Computed values

α-cristobalite SiO₂(101) surface with a single-silanol density of 4.9 nm⁻², reaction O-H* + CoCl2(tmeda) → O-CoCl(tmeda)* + HCl (first ligand exchange; tmeda = tetramethylethylenediamine), A = 1.63 nm² per surface cell
functional: r2SCAN+rVV10
remark: the saddle may be that of another motion
zero-point vibrational energy (ZPVE) correction to the barrier height, measured from the adsorbed state: -0.11 eV
ZPE contribution to the saddle-point energy relative to the separated reactants: -0.11 eV

missing O atom near the interface of a SiO₂ film on Ge(001), 0.5 Å into the amorphous SiO2 from interface 1, total charge 0, reaction: Si-Ge + H2O → Si-OH + H-Ge
functional: HISS
remark: one path at one site in one model; may include a change elsewhere in the stack; more than one step, with one saddle converged; not checked against measurements
ETS − E(site⁰) − E(H₂O, gas): 0.79 eV

bare In0.5Ga0.5As(110), etch step *AsH + HCl(g) → Cl (on 1 In) + *AsH-H (HCl splitting its H-Cl bond; once the site has reacted with 1 HCl), 1.46 nm² cell
functional: RPBE//r2SCAN+rVV10
remark: not checked against measurements; the alloy is an ordered stand-in
adsorption energy ΔE_ads of the unreacted species (more negative = more strongly bound): -0.23 eV
reaction energy from separated reactants to product: 0.03 eV

GaAs (gallium arsenide), Hᵢ–S_{As}, total magnetization (μB): 0 for q = +2, 1 for q = +1, metastable minimum for q = +2
functional: HISS
remark: one charge is never the lowest (negative U); the pair isn't bound at some charges
mass-weighted lattice relaxation ΔQ between the +2 and +1 charge states: 3.52 amu^½ Å
peak atomic displacement for the +2/+1 charge-state pair: 0.35 angstrom

the reaction Ni(iPr-amd)2* + H* → Ni(iPr-amd)* + HiPr-amd* on Si-terminated NiSi2(111), HiPr-amd: N,N'-diisopropylacetamidine, iPr-amd: N,N'-diisopropylacetamidinate
functional: RPBE//rev-vdW-DF2
remark: this method puts whole depositions too far uphill
energy of reaction with all species adsorbed separately: -2.35 eV

amorphous Al2O3 on amorphous SiO2, O atom (bonded to 3 Al at 1.79 to 1.90 Å; 3.4 Å from the defect's centre; 3.8 Å into the amorphous Al2O3 from the other interface) at an O vacancy (charge +2; 4.4 Å into the amorphous Al2O3 from the interface) in a stack
functional: HSE06 ΔSCF
remark: atoms' shifts narrowly missed their lab check; one small model of the interface; includes a wider rearrangement of the stack
XPS binding-energy shift of O 1s from the same atom's defect-free value: 1.11 eV

amorphous InGaZnO4 (cooled at 3 K/ps), O atom (bonded to 3 In and 1 Zn; 3.45 Å from the defect) at an O vacancy holding one H (charge +1; as H on metal; the missing O was bonded to 1 In, 1 Ga and 1 Zn; nearest metals Zn at 1.8 Å, In at 2.0 Å, Ga at 2.5 Å, Ga at 3.3 Å and In at 3.7 Å)
functional: LAK on r2SCAN geometries
remark: such values missed their lab check; a learned potential made the glass
¹⁷O quadrupole coupling constant (C_Q): 2.15 MHz

polar orthorhombic (Pca21) ZrO2 with Nd on 6.25% of the cation sites and compensating vacancies on 1.56% of the O sites, (111) film at -2% biaxial strain, one quasi-random Zr30Nd2O63 cell, single domain, axis 1 the long one and 3 along the polarization as counted from fluorite
functional: r2SCAN+rVV10
remark: functionals disagree widely
clamped-ion term e33^(0): 0.61 C m⁻²
relaxed-ion minus clamped-ion piezoelectric constant e33: -2.50 C m⁻²

unsupported 8-cation-layer Hf₀.₅Zr₀.₅O₂ (112) slab cleaved from the tetragonal P42/nmc phase, hkl relative to a 3.6 Å × 3.6 Å × 5.2 Å cell, alternating Hf and Zr cation planes, each surface covered with 2 H₂O per 37 Å² cell
functional: r2SCAN+rVV10
remark: not checked against measurements; it may have no barrier to the lower form; sensitive to the arrangement of H; only metastable
average bond length of 3-fold coordinated O at the surface with the higher vacuum level: 2.09 angstrom
average net Bader charge of O with 3 cation neighbors at the face with the higher E_vac: -1.31 e
mean bond distance of OH attached to 1 cation on the side with the higher vacuum level: 1.99 angstrom
average partial charge (Bader) on OH attached to 1 cation on the face where the vacuum level is higher: -0.67 e
mean d(cation–OH) for OH bonded to 2 cations on the face with higher E_vac: 2.26 angstrom
average net Bader charge of OH with 2 cation neighbors at the higher-vacuum-level surface: -0.70 e

single Ga_Ti substitution 2.2 Å below the (100) surface of TiN
functional: r2SCAN+rVV10 on rescaled rev-vdW-DF2 geometries
remark: the same calculation in rev-vdW-DF2 missed its lab check on pure metals
reaction energy of Ga-for-Ti substitution by GaH₃ gas, with 3/2 H₂(g) and solid Ti as by-products: 2.95 eV
ΔE_seg (this site minus the equivalent site at 4.2 Å depth): 0.12 eV

SiO2 on the polar faces of GaN, Ga atom (bonded to 3 N at 1.93 to 1.99 Å and 1 O at 1.96 Å; bonded to the added O; 0.8 Å into the GaN from the interface at the Ga face (0001) of GaN) at a Ga dangling bond (backed by three N) with added O (charge -1; 0.2 Å into the GaN from the interface at the Ga face (0001) of GaN) in a stack
functional: HSE06
remark: one small model of the interface
ground-state intrinsic atomic orbital (IAO) charge on the gallium atom: 0.96 e

a-Ga-Zn-O (cation ratio Ga:Zn = 2:1), O atom (bonded to 2 Ga and 1 Zn at 1.81 to 2.04 Å), undefected host, quenched structure no. 7
functional: r2SCAN
remark: such values missed their lab check; a learned potential made the glass
¹⁷O quadrupole coupling constant (C_Q): 5.52 MHz
η (EFG): 0.76

protonolysis reaction GeCl₄(g) + HN(CH₃)₂(g) → GeCl₃N(CH₃)₂(g) + HCl(g)
functional: PW6B95-D3(BJ)//ωB97X-D3(BJ)
remark: the same calculation in ωB97M-V missed its lab check on activation energies; the saddle lies below the separated products
Δ‡H at 298 K (singlet PES, referenced to separated reactants): 30.0 kJ/mol

gas-phase dissociative electron attachment e⁻ + Pt(vtms)(CO)2 → Pt(vtms)(CO)⁻ + CO, vtms: vinyltrimethylsilane
functional: B2GP-PLYP-D3(BJ)//ωB97X-D3(BJ)
remark: not checked against measurements
thermodynamic energy threshold E_thr at 0 K: 0.50 eV

(0001)-oriented α-Al₂O₃ with a hydroxylated surface (15.3 bridging OH sites/nm²), band of the O-H stretch of OH bonded to two Al (2 modes per cell) at the reacting site after the step O-H* + O-SiMe2(NMe2)* → (O)2SiMe2* + HNMe2 (earlier: SiMe2(NMe2)2 binds at O-H and loses NMe2 as HNMe2), in-plane cell area of 1.4 nm²
functional: rev-vdW-DF2
remark: not checked against measurements; the product may have lower forms
infrared band strength per cell for out-of-plane polarisation: 18 km/mol

outward diffusion of N at the Si/Ti-terminated C54-TiSi2(131) surface, axes a < b < c, the most weakly bound atom of an adsorbed layer of 5.4 N atoms/nm² (4 per cell), with the others left on the surface, from its most stable site 2.15 to 4.3 Å deep to that up to 2.15 Å deep
functional: rev-vdW-DF2 + harmonic transition-state theory
remark: not checked against measurements
log10 k (k in s⁻¹) at 200 °C: -0.3
log10 k (k in s⁻¹) at 300 °C: 2.1
log10 k (k in s⁻¹) at 400 °C: 3.7

SiF₃-NH₂ (silicon nitride cluster model) + H₃PO₄ in water at the first intermediate of Si-N cleavage, 3 further explicit waters, etchant at 1 mol/L, associative path; at this point: adduct
functional: ωB97M-V/SMD//B3LYP-D4
new-bond Si–O Wiberg index: 0.45

bixbyite indium oxide, point defect Ni_{In}, indium site of S₆ point symmetry, defect with charge +1 e
functional: HSE06 (partly with r2SCAN force constants) + T-matrix
remark: not checked against measurements; the defect's scattering is probably a little low; a charged defect's resonance can depend on the cell's size; the change in the bonds probably reaches beyond the atoms calculated
lowest-lying phonon scattering resonance frequency, phase-shift derived, sharp or broad: 4.8 THz

amorphous In-Zn oxide (In:Zn = 5:1), In atom (bonded to 5 O; to 6 O without the defect; 2.45 Å from the defect) at an O vacancy (charge +2; the missing O was bonded to 2 In and 1 Zn; nearest metals Zn at 2.3 Å, In at 2.3 Å, In at 2.5 Å, Zn at 3.0 Å and Zn at 3.1 Å)
functional: HSE06 on r2SCAN geometries
remark: such values missed their lab check, which had only other elements; a learned potential made the glass; the sign means little, as η is near 1
C_Q(¹¹⁵In): -270 MHz

reaction Co(Me-amd)2* + H* → Co(Me-amd)* + HMe-amd* on Si-terminated CoSi2(111) precovered with 8.1 H per nm², 1.49 nm² cell, HMe-amd: N,N'-dimethylacetamidine, Me-amd: N,N'-dimethylacetamidinate
functional: harmonic transition-state theory on rev-vdW-DF2
remark: this method missed its lab check on clean surfaces' barriers; it may split as it lands; the layer has a lower arrangement that the search missed; may be too fast, as any rise to the separated fragments isn't counted
log10 of the forward rate constant in site⁻¹ s⁻¹ at 200 °C and unit coverages: 0.0
log10 of the forward rate constant in site⁻¹ s⁻¹ at 300 °C and unit coverages: 2.3
log10 of the forward rate constant in site⁻¹ s⁻¹ at 400 °C and unit coverages: 3.9

Ta₄N₃ (I4/mmm), interstitial vanadium, rock-salt (B1) derivative with ordered vacancies
functional: PBEsol on r2SCAN geometries
remark: not checked against measurements
heat of solution of V from bulk vanadium: 6.04 eV

β-silicon nitride (P6₃/m), point defect Tc_{Si}, net charge +2, electron spin 1/2, roughly Cs local symmetry
functional: PBEsol on HSE06 geometries
total net spin on nitrogen atoms: 0.33 electrons
total net spin on silicon atoms: 0.07 electrons
total net spin on technetium atoms: 0.60 electrons

reaction [Ce(H₂O)₈]³⁺ + C₇H₃NO₄²⁻ ⇌ [Ce(C₇H₃NO₄)(H₂O)₆]⁺ + 2 H₂O in aqueous solution, ligand, in any protonation state: dipicolinate
functional: ωB97M-V/SMD//B3LYP-D4 with 12 explicit outer waters
remark: this method missed its lab check; the method's mean absolute error on like measurements is 2.5 log units; a structure keeps a stray imaginary mode
log stability constant (log₁₀ K) at 25 °C: 13.9
standard reaction free energy ΔG° at 25 °C: -79.2 kJ/mol

V_O with added H near the a-HfO₂/a-In₃GaZn₂O₈ interface, z = 0.1 Å into amorphous HfO₂, with z = 0 at interface 1
functional: r2SCAN
remark: one site in one model; the defect moves or rebonds away from this site; a lower structure may be missing; the passivant doesn't stay bonded at the defect; includes a wider rearrangement of the stack; not checked against measurements
binding energy Eb referenced to an isolated H atom, positive for a bound state, with the defect charge unchanged at +2: 0.09 eV